First-principles data

crystal, symmetry, system, method, A_iso(¹³C) [MHz], anisotropic ¹³C HFC A_aniso (A∥ = A_iso + 2A_aniso) [MHz], spin-up minus spin-down electron count in the atom's Voronoi cell [electrons], s-projected spin magnetization within the atom's PAW sphere [electrons], p-projected spin magnetization within the atom's PAW sphere [electrons]
4H-SiC, P6₃mc, "P–C defect pair (P_Si–Cᵢ), 4H polytype, charge 0, spin 1/2, on the hexagonal site of Si, about Cs symmetry, nucleus: C with 1 P at 1.80 Å and 3 Si at 1.88 to 1.93 Å, 2.84 Å from the atom with the most spin, mean of 2 alike", HSE06, 32.2, 2.95, 0.030, 0.005, 0.014